Calculations on WPd12Zn3 (P4/mmm, no. 123) with DFT (r2SCAN) yield a formation energy of -0.27 eV per atom.

With DFT (r2SCAN), we obtain for Lu(SeO3)F (P2_1/m, no. 11) a formation energy of -2.54 eV per atom.